Ta5NiRu6 (Immm) by DFT (r2SCAN) → ρ_calc 14.28 g/cm³, energy relative to competing phases 45 meV per atom, E_coh 7.21 eV per atom, N(EF) 0.52 per eV per atom
ZnPtSeO6 (P-31c) by r²SCAN+rVV10 → shear modulus 76.9 GPa, elastic modulus 200 GPa